formula; symmetry; system; method; theoretical band gap [eV]
Pd4In3Al; P4/mmm, #123; (110) face, 6.6 Å film; r2SCAN; 0.00
HgZn4Te5; Imm2; (100) surface, 4.3 Å film; HSE06; 2.84
Rb2SrZn2Se4; C2/m, #12; -; GW (G0W0@HSE06); 3.35
CaMn2NP; Cmcm; -; HSE06; 0.00
IrPTe; Pca21, #29; (010) face, 12.1 Å film; HISS; 1.56
MgRu2Ge2; I4/mmm, #139; (100) face, 8.4 Å film; r2SCAN; 0.00
Pd5Au; C2/m, #12; (010) face, 4.1 Å film; HSE12s; 0.00
CsPdBr3; C2/m; (010) surface, 5.4 Å film; HSE12+SOC; 3.49